When Pb on Si's site in Si2CN4 (Aea2) is calculated with DFT (r2SCAN), the shortest Pb–N bond length, q = 0 is 2.09 Å, the displacement of Pb from the lattice site in charge state 0 is 0.41 Å, the shortest Pb–N bond length, q = -1 is 2.23 Å, the displacement of Pb from the lattice site in charge state -1 is 0.75 Å, the shortest Pb–N bond length, q = -2 is 2.30 Å and the displacement of Pb from the lattice site in charge state -2 is 0.96 Å.